Calculated properties

We ran r²SCAN+rVV10 on an F atom (bonded to Hf; one of 2 alike) of intact adsorbed HfF4 on a-Si₂N₂O carrying 1.7 NH₂, 3.4 OH and 3.4 NH groups per square nanometre (0.85 nm⁻² coverage) (remark: one small patch, and a learned potential made the glass; the surface is metastable, as it has a lower form) and found that its length of the F–Hf bond is 1.91 Å and its vertical distance above the highest heavy atom of the adsorbate-free surface is 2.3 Å.
When a Cl atom (in Cl5W; bonded to W; one of 3 alike) of reacted WCl6 (split into Cl5OW (with O from the slab, on Al) and Cl (on Al)) on bare α-Al2O3(0001) (coverage 0.73 per nm²) is calculated with r²SCAN on r²SCAN+rVV10 geometries (remark: other products may be lower), the ground-state partial charge on Cl from Bader analysis is -0.46 e and the spread of initial-state Cl 2p3/2 binding-energy shifts over like sites (maximum minus minimum) is 0.30 eV.
When the CoSi₂(110) surface reaction SiH₃N(C(CH₃)(NCH(CH₃)₂))(CH(CH₃)₂) → iPr-amd + SiH₃ (Co/Si termination, all species adsorbed) (iPr-amd: N,N'-diisopropylacetamidinate) is calculated with harmonic transition-state theory on RPBE//rev-vdW-DF2 (remark: the path may rise further; it probably has a faster way to split; only an estimate, as no saddle converged), the common logarithm of the rate constant of the back reaction in s⁻¹ per site, at 300 °C and unit coverages is -5.8 and the log10 of the reaction probability per incident gas molecule at 300 °C is -21.7.
When a parallel-plate capacitor of wurtzite-type Al₀.₆₇Sc₀.₃₃N(0001) with both Mo(110) plates grounded (8 cation planes thick, ordered alloy with zigzag chains of the rarer cation, bcc Mo strained to fit the film, abrupt single-domain model, with 1/3 H added for each outermost cation at its top interface, at the bottom electrode) is calculated with RPBE on r²SCAN+rVV10 geometries (remark: the same calculation in r2SCAN+rVV10 missed its lab check; includes any change in the interface's bonding), the change in electron Schottky barrier height on polarization reversal (P away from minus toward the electrode) is -0.31 eV.
When the etch step CHF3(g) → CHF2 (on 1 O and 1 Ti) + F (on 1 Ti) (CHF3 breaking its C-F bond) on TiO₂ termination of the clean tetragonal SrTiO₃(001) surface (1.21 nm² supercell) is calculated with ωB97M-V//r²SCAN+rVV10 (remark: not checked against measurements), the E(TS) − E(adsorbed state) is 1.53 eV, the TS energy relative to separated reactants is 0.88 eV, the activation energy of the reverse reaction is 3.31 eV and the maximum energy climb along the reaction path, from any state to a later one is 1.53 eV.
We ran r²SCAN on polar orthorhombic (Pca21) HfO2 with Y on 6.25% of the cation sites and compensating vacancies on 1.56% of the O sites (clamped to the polar phase's (001) plane at 0% biaxial strain, in its own lowest orientation, one quasi-random Hf30Y2O63 cell) (remark: not checked against measurements) and found that its relative energy with respect to the ferroelectric Pca2_1 film is 0.0 meV per formula unit.
When GaN with dual cation substitution by Li (8.33%) and Ti (16.7%) in the layered-hexagonal (h-BN-type) phase, layers held planar (σ = 0, single SQS configuration, Ga₃₆Ti₈Li₄N₄₈) is calculated with r²SCAN+rVV10, the cell volume normalized per cation site is 21.99 Å^3 and the ratio of lattice constants c/a is 1.352.
We ran r²SCAN+rVV10//rev-vdW-DF2 on the reaction Pt(CH3)3(Cp)* + O* → Pt(cyclo[CCHCHCHCH])(CH3)3* + OH* on Pt(111) (remark: the same calculation in rev-vdW-DF2 missed its lab check) and found that its barrier height from the separately adsorbed reactants is 1.09 eV.
We ran HISS on an O-vacancy–H complex near the interface of HfO₂ on SiO₂ on Si(001) (model 2) (a-SiO₂, 0.8 Å from interface 1 = upper Si(001) surface in contact with SiO₂) (remark: one site in one model; a metastable level in HSE06; the passivant doesn't stay bonded at the defect; includes a wider rearrangement of the stack; its depth differs with its charge; the same calculation in HSE06 missed its lab check) and found that its Fermi energy relative to the Si VBM at which charge states 0 and -1 are equally stable is 0.60 eV.
We ran RPBE//rev-vdW-DF2 on the reaction CH3OH* → CH3* + OH* on Ru(0001) precovered with 11.8 F per nm² (1.02 nm² cell) and found that its activation energy from the adsorbed reactant is 2.74 eV, its reverse reaction barrier with respect to separately adsorbed products is 1.18 eV, its transition-state energy relative to the gas-phase reactant is 2.20 eV and its transition-state destabilization relative to the clean surface, both energies referenced to the gas (positive = less stable) is 0.50 eV.
When Te-substituted AlP (F-43m, 1.56% Te occupancy on the P site, 3.8×10²⁰ cm⁻³) (periodic dopants in charge state q = 0, undoped lattice parameters from r2SCAN, w/o SOC) is calculated with TASK on r²SCAN geometries (remark: not checked against measurements), the Fermi level position with respect to the conduction band edge (EF − Ec) is 0.227 eV.
When an O atom (bonded to 4 Zn; 3.07 Å from the defect) at an O vacancy holding two H (charge +2; as one H on metal and a hydroxyl; the missing O was bonded to 2 In and 2 Zn; nearest metals In at 2.1 Å, In at 2.2 Å, Zn at 2.6 Å, Zn at 3.1 Å and Zn at 3.2 Å) in amorphous InGaZnO_x (In/Ga/Zn molar ratio 2/1/3) is calculated with r²SCAN (remark: such values missed their lab check; a learned potential made the glass), the ¹⁷O quadrupolar coupling constant C_Q is 2.18 MHz and the quadrupolar asymmetry parameter ηQ is 0.81.
When Mn substituting for Si at the coincidence interface of tetragonal MoSi₂(110) with Si-terminated 3C-SiC(111) (energetically preferred site, 0.71 nm² of interface per solute atom, 4:9 surface cells matched at 0.1°, mismatch strain of -2% and -2.3% taken up by SiC) is calculated with r²SCAN (remark: an idealized interface, with no sites tried inside the SiC), the minimum Mn-Si distance from the solute is 2.57 Å, the minimum Mn-C distance from the solute is 2.60 Å, the minimum Mn-Mo distance from the solute is 2.66 Å, the Bader charge of the Mn solute is 0.59 e, the on-site moment of the Mn solute by Hirshfeld population analysis is 3.34 μB and the site volume of the Mn solute from Voronoi tessellation is 14.2 Å^3.
When interstitial O in amorphous In-Ga-Zn oxide (In:Ga:Zn = 1:1:4) (at a site where it rests at charge 0 as a peroxide ion, with O bonded to Zn at 2.00 Å, In at 2.20 Å, and O bonded to Zn at 1.97 Å, Zn at 1.99 Å, Fermi level at the conduction band minimum, against ½O2) is calculated with HSE06 (relaxed in HSE06) (remark: a learned potential made the glass; not checked against measurements, and a related check on crystals missed; one site in one model; includes a lasting rearrangement of the glass; a lower form of another sort isn't counted), the E^f (q = -1) is 0.03 eV.
When the reaction H* + H* → H2(g) (recombinative desorption) at two top atoms that face each other across a trough (Si-H and Si-H) on Si(110) surface covered with adsorbed hydrogen (1.25 nm² supercell) is calculated with rev-vdW-DF2//r²SCAN+rVV10 (remark: not checked against measurements), the reaction energy ΔEr to the isolated products is 2.23 eV, the pre-desorption reaction energy (to adsorbed products) is 2.20 eV and the energy of desorption of the gaseous product is 0.03 eV.
When an ordered monolayer of the carboxylic acid C12H25NO2 (R-COOH → RCOO* + H*, R = 11-aminoundecyl, H* on a surface anion) on bare GaN(10-10) (2.43 molecules per nm², 2 per cell) is calculated with optB88-vdW on rev-vdW-DF2 geometries (remark: not checked against measurements), the grafting energy per molecule from the vapour onto the ungrafted surface (favourable when negative) is -4.75 eV.
We ran optB88-vdW//rev-vdW-DF2 on BHCl₂/Rh(100) (remark: the same calculation in rev-vdW-DF2 missed its lab check) and found that its adsorption energy E_ads (negative = bound) is -1.86 eV and its formation energy taking HCl(g), BH₃(g) and H₂(g) as reference states is -3.65 eV.
We ran HSE on defect complex V_O + 2 H near the heterointerface of an amorphous Hf₀.₅Zr₀.₅O₂ film on amorphous SiO₂ (1.2 Å deep in a-Hf₀.₅Zr₀.₅O₂, measured from interface 1) (remark: one site in one model) and found that its net magnetic moment (spin only) in charge state +2 is 0.00 μB.
We ran DD-PBE0 on HSE06 geometries on substitutional Ru on the Zr site (Ru_Zr) in baddeleyite (ZrO₂) (charge +1, spin 3/2, about C1 symmetry, nucleus: Zr with 7 O at 2.04 to 2.25 Å, 3.2 Å from the atom with the most spin) (remark: hardly checked against measurements for such a metal; the isotropic part lacks core polarization) and found that its ⁹¹Zr anisotropic hyperfine coupling constant b (A∥ = a + 2b) is -1.00 MHz.
We ran HSE on H interstitial in amorphous In-Si-O (In:Si = 14:1) (averaged over sites) (remark: a learned potential made the glass; not checked against measurements; the RPA puts such levels lower in energy) and found that its (+1/-1) CTL below the CBM (hydridic H only at charge -1) is -1.43 eV.
We ran DD-PBE0 on HSE06 geometries on a Sr–Cu defect pair (Sr_Hf–Cuᵢ) in monoclinic HfO₂ (charge state 0, total spin 1/2, approximate point group C1) and found that its N↑ − N↓ summed over all Cu atoms is 0.62 electrons, its N↑ − N↓ summed over all Hf atoms is -0.01 electrons, its N↑ − N↓ summed over all O atoms is 0.39 electrons and its N↑ − N↓ summed over all Sr atoms is 0.00 electrons.
When an MFM capacitor at V = 0 (film: Pca21 Hf₀.₅Zr₀.₅O₂ (111), both electrodes: Ru (0001)) (6 cation planes thick, ordered alloy, hcp Ru strained to fit the film, abrupt single-domain model, polarization counted from cubic fluorite, with Mo in place of the metal of the electrode's first plane at its top interface, polarized toward the top interface, at the interface that the polarization points away from) is calculated with r²SCAN+rVV10 (remark: not checked against measurements), the number of contacts per unit area between film Hf and electrode Ru atoms is 15.5 per nm², the closest Hf(film)···Ru(electrode) contact is 2.98 Å and the average Hf–Ru contact length (Hf in the film, Ru in the electrode) is 3.41 Å.
When ZrSi₂ in No. 63 (C49-type, c < a < b, uniaxial tensile stress along [001], other stress components zero) is calculated with RPBE (remark: not checked against measurements; in r2SCAN an instability sets in before the peak), the ε_eng at peak tensile stress is 23.1 %.
When silver at the Σ5 [001](310) symmetrical tilt grain boundary in fcc iridium (solute in place of Ir, solute density per area 4.28 nm⁻²) is calculated with LAK + Landauer transport (remark: the same calculation in r2SCAN missed its lab check on pure metals' clean boundaries; the solute changed the boundary's structure; may not be converged), the added area-specific resistance vs. the undoped boundary is 0.024 fΩ m², the specific resistance is 0.844 fΩ m², the average reflection probability R is 63.0 % and the area-normalised Landauer conductance, G/A is 0.7462 ×10¹⁵ S/m².